DFT results

Crystal	Space group	Case	Method	Remark	Result
amorphous HfO2 with 6.7 OH per nm²	-	reaction [C2H5O]* + Hf(NMe2)4 → NMe2* + [C2H5O]Hf(NMe2)3 (Hf(NMe2)4 = tetrakis(dimethylamido)hafnium) at a full inhibitor layer of ethanol (bound by EtOH + OH* → C2H5O* + H2O; 5.9 per nm²), less one molecule per cell,, 1.19 nm² cell, gas at 10 Pa	transition-state theory on r2SCAN+rVV10	not checked against measurements; a higher saddle may lie on the way; an unconfirmed saddle; one patch of a glass that a learned potential made; with estimated vibrations	log10 of the prefactor of the reaction from the adsorbed state in s⁻¹ (250 °C) 7.5; log10 of the rate constant of the reaction from the adsorbed state in s⁻¹ (250 °C) -12.6
slab model of the tetragonal ZrO2 (001) surface (P42/nmc, free-standing, 6 cation layers)	-	indices w.r.t. 3.6×3.6×5.2 Å cell, 1×2 in-plane repeat, clean	r2SCAN+rVV10	not checked against measurements	surface energy (mean of both faces) 1.65 J/m2; energy relative to the bulk monoclinic (P21/c) phase 503.9 meV per cation; energy of the crystal that it was cut from relative to the bulk monoclinic (P21/c) phase 60.9 meV per cation; magnitude of the difference between its faces' vacuum levels 0.00 eV
gas-phase dissociation Hf(NMe2)3(OH) → Hf(NMe2)3 + OH	-	-	r2SCAN-D4//ωB97X-D3(BJ)	not checked against measurements	bond dissociation energy at 0 K 5.63 eV
InGaZnO4 in the amorphous state	-	Ga atom (bonded to 6 O; to 5 O without the defect; 2.66 Å from the defect) at interstitial H (charge -1; as a hydroxyl; nearest metals Ga at 2.2 Å, Ga at 2.5 Å, Ga at 2.7 Å, Zn at 2.8 Å and In at 3.0 Å)	r2SCAN	not checked against measurements; a learned potential made the glass; metals trap two of the electrons, and in HSE06 such forms are almost never as stable as charge +1; includes a lasting rearrangement of the glass; without the cell's charged background, about 0.2 eV higher per unit of positive charge; with the core hole its sign may differ	initial-state Ga 1s binding-energy shift (relative to its element's mean in the defect-free film) -0.64 eV; initial-state Ga 1s binding-energy shift (relative to the same atom without the defect) -0.55 eV
dimer-reconstructed Si(100)-(2×1) surface with each dimer atom capped by one H	-	etch step (*Ge)(*Si)(*SiH)SiF + HF(g) → (*Si)(*SiH)SiF2 + *GeH (HF breaking the Si-Ge back bond; Ge in place of one of the site's Si neighbours), lateral cell area of 1.18 nm²	HSE06-D3(BJ)//r2SCAN+rVV10	r2SCAN+rVV10 missed its lab check on barriers	activation barrier (from the adsorbed state) 1.63 eV; transition-state energy (relative to the separated reactants) 1.31 eV; reverse barrier 1.80 eV
Ti	P63/mmc	randomly placed Si atoms on Ti sites, 3.1 per 100 lattice sites	r2SCAN on PBEsol geometries	-	density of states at the Fermi level 0.84 states/(eV atom)
hexagonal wurtzite Al0.67Sc0.33N with a cation-site Hf fraction of 4.17% and an anion-site C fraction of 4.17%	-	zero pressure, one Al30Sc16Hf2C2N46 SQS, single-domain state	r2SCAN	not checked against measurements	elastic constant C11 305 GPa; elastic constant C12 152 GPa; elastic constant C13 130 GPa; elastic constant C33 196 GPa; elastic constant C44 107 GPa
indium zinc oxide (amorphous, 1 In per 1 Zn)	-	In atom (bonded to 5 O; to 6 O without the defect; 2.44 Å from the defect) at an O vacancy holding one H (charge +1; as H on metal; the missing O was bonded to 1 In and 3 Zn; nearest metals Zn at 1.9 Å, Zn at 2.0 Å, Zn at 2.2 Å, In at 2.4 Å and Zn at 3.0 Å)	HSE06 on r2SCAN geometries	such values missed their lab check, which had only other elements; a learned potential made the glass	quadrupole coupling C_Q of ¹¹⁵In 201 MHz
the first transition state in the aqueous cleavage of the Si-Si bond of Si(SiH3)F2-SiH3 (a cluster model of silicon) by HF2⁻	-	3 further explicit waters, etchant at 1 mol/L, associative path; at this point: Si-F forms	B3LYP-D4/C-PCM	the vibrations don't confirm a saddle	Si-Si distance (bond to the leaving group) 2.345 Å; magnitude of the imaginary frequency 20 cm-1; Si-F distance (forming bond) 2.227 Å; angle between the forming bond and the bond to the leaving group 80 degrees
indium gallium oxide (amorphous, 1 In per 1 Ga)	-	O atom (bonded to 2 In and 2 Ga at 1.85 to 2.36 Å), quenched, defect-free, sample ID 1	r2SCAN	such values missed their lab check; a learned potential made the glass	quadrupole coupling C_Q of ¹⁷O 2.82 MHz; field-gradient asymmetry η 0.56
non-crystalline Si3N4 with 4.3 surface NH2 and 4.3 surface NH per square nanometer	-	reaction Mo(NMe2)4 → MoC8H24N4* (in which the surface's N-Si bond parts; Mo(NMe2)4 = tetrakis(dimethylamido)molybdenum), lateral cell area: 1.16 nm²	ωB97M-V//r2SCAN+rVV10	r2SCAN+rVV10 missed its lab check on barriers; a structure isn't fully relaxed; its edge-sharing tetrahedra may be unusually reactive; one patch of a glass that a learned potential made; the adsorbed and transition states count from slightly different forms of the surface; the slab has a lower form	activation barrier (from the adsorbed state) 1.42 eV
S adsorbed on clean Mo(110), coverage 10.7 nm⁻²	-	lateral cell area of 0.84 nm²	r2SCAN+rVV10	-	number of broken back bonds in the cell 0.0
pristine Cu(111) against a methylated amorphous SiO2 model of SiOCH bearing 2.8 Si-CH3 and 1.4 OH groups per nm²	-	initial uptake of RuO4 after the inhibitor 1,3-dimethylimidazol-2-ylidene (100 Pa; a layer with a one-molecule gap in each cell wherever it stays), at 10 Pa precursor	transition-state theory on optB88-vdW//r2SCAN+rVV10 (no better than guessing on published processes)	r2SCAN+rVV10 missed its lab check on sticking probabilities; first steps on ideal surfaces, not a film's selectivity; one patch of a glass that a learned potential made; the slab may have a lower form; this approach missed its lab check on selectivity; uptake on Cu(111) may be too high; uptake on SiOCH may be too low	log10 of the uptake rate on Cu(111) over that on SiOCH (250 °C) 10.5; log10 of the uptake rate on Cu(111) over that on SiOCH (350 °C) 9.5
cubic iridium	Fm-3m	stretched along [211], otherwise unconstrained	r2SCAN	-	distance between the Ir-Ir neighbours that the load stretches most (at 0% tensile strain) 2.718 Å; distance between the Ir-Ir neighbours that the load stretches most (at 1% tensile strain) 2.736 Å; distance between the Ir-Ir neighbours that the load stretches most (at 2.5% tensile strain) 2.765 Å; distance between the Ir-Ir neighbours that the load stretches most (at 5% tensile strain) 2.813 Å
SiMe4 adsorbed on dried amorphous SiO2, with strained, exposed Si and 1.4 free OH per nm²	-	intact molecule, surface coverage 0.69 nm^-2	ωB97M-V//r2SCAN+rVV10	the same calculation in r2SCAN+rVV10 missed its lab check; one small patch, and a learned potential made the glass; the surface is metastable, as it has a lower form	adsorption energy (negative if bound) -0.54 eV
gaseous CrO2Cl2	-	name: dichlorodioxochromium	ωB97M-V without VV10//ωB97X-D3(BJ)	-	dipole moment 0.45 D
monoclinic (P21/c) ZrO2 with In on 12.5% of the cation sites and Nb on 12.5% of the cation sites	-	stress-free, one quasi-random Zr24In4Nb4O64 cell	r2SCAN+rVV10	-	mean static permittivity (at fixed strain) 21.1; lowest principal static permittivity (at fixed strain) 16.7; middle principal static permittivity (at fixed strain) 22.7; highest principal static permittivity (at fixed strain) 23.9
amorphous WO3 slab model of tungsten native oxide with 4.1 OH/nm² relative to an amorphous SiO2 slab with 4.1 OH/nm²	-	initial uptake of (1,3-cyclohexadiene)(p-cymene)ruthenium with no inhibitor, at 10 Pa precursor	transition-state theory on rev-vdW-DF2//r2SCAN+rVV10 (no better than guessing on published processes)	this method missed its lab check on sticking probabilities; first steps on ideal surfaces, not a film's selectivity; one patch of a glass that a learned potential made; the limits are for a further step that takes 1 s or no time; the slab has a lower form; this approach missed its lab check on selectivity; uptake on SiO2 may be too low; uptake on oxidised W may be too low	lower limit of log10 of the uptake rate on oxidised W over that on SiO2 (150 °C) -11.8; lower limit of log10 of the uptake rate on oxidised W over that on SiO2 (250 °C) -9.2; lower limit of log10 of the uptake rate on oxidised W over that on SiO2 (350 °C) -8.0; upper limit of log10 of the uptake rate on oxidised W over that on SiO2 (150 °C) -0.7; upper limit of log10 of the uptake rate on oxidised W over that on SiO2 (250 °C) 2.3; upper limit of log10 of the uptake rate on oxidised W over that on SiO2 (350 °C) 3.4
5-cation-layer unsupported (001) slab of anatase TiO2 (space group I41/amd)	-	pristine surface	r2SCAN+rVV10	not checked against measurements	surface energy (mean of both faces) 1.36 J/m2; magnitude of the difference between its faces' vacuum levels 0.00 eV
Σ51 (551)[1-10] symmetric tilt grain boundary in rock-salt HfN	-	-	r2SCAN	not checked against measurements; a lower structure may exist	work of separation 3.24 J/m²
near-interfacial W-on-In defect (H added) in Al2O3 (amorphous) on In2O3(001) (bixbyite)	-	3.7 Å from interface 1, on the bixbyite In2O3 side	TASK	one site in one model; the passivant doesn't stay bonded at the defect; the same calculation in HSE06 missed its lab check	transition level above valence band of bixbyite In2O3 (+4/+3) 1.58 eV; transition level above valence band of bixbyite In2O3 (+3/+2) 2.21 eV; transition level above valence band of bixbyite In2O3 (+2/+1) 2.55 eV
elementary step CCHCHCO* + * → CHCHC* + CO* on Ru(0001)	-	-	optB88-vdW//rev-vdW-DF2	the same calculation in rev-vdW-DF2 missed its lab check; the saddle is mainly another motion than the bond's breaking	activation barrier from the adsorbed reactant 0.75 eV
pristine NiAl(110)	-	I atom (bonded to 2 Ni of the surface; one of 2 alike) of intact adsorbed SiH2I2, 1.08 nm⁻² coverage	r2SCAN ΔSCF on r2SCAN+rVV10 geometries	its lab check passed, but had no case like this; partly dissociated, with a bond stretched by over 18%	core-level I 3d5/2 binding energy (from the Fermi level, calibrated to one measured line) 620.03 eV
bare Pt(111)	-	reaction HfCp2Me2 → Hf(C5H5)2Me* + Me* (HfCp2Me2 = bis(cyclopentadienyl)dimethylhafnium), 1.07 nm² cell	RPBE//r2SCAN+rVV10	r2SCAN+rVV10 missed its lab check on barriers; a lower path may exist; a lower, reacted state exists; its electronic state is in doubt	activation barrier (from the adsorbed state) 0.45 eV